| Crystal | Symmetry | System | Theory | Result |
|---|---|---|---|---|
| Zn2GeTe4 | I-4, tetragonal | (100) facet | r2SCAN | γ_surf 0.33 J/m2 |
| Th3Au4Sn4 | I-42m, tetragonal | - | r2SCAN | modulus of rigidity (G) 30 GPa; Young's modulus (Y) 79 GPa |